* Y-substituted wurtzite AlN (16.7% cation-site substitution), zero stress, one Al$_{40}$Y$_8$N$_{48}$ special quasirandom structure (SQS), single-domain: LDA (remark: not checked against measurements) second-order elastic constant C11 312 GPa, second-order elastic constant C12 144 GPa, second-order elastic constant C13 124 GPa, second-order elastic constant C33 278 GPa, second-order elastic constant C44 92 GPa
* gaseous Mo(OAc)3, name: tris(acetato)molybdenum: ωB97M-V//ωB97X-D3(BJ) positive-ion energy change on relaxing from the neutral's geometry -0.86 eV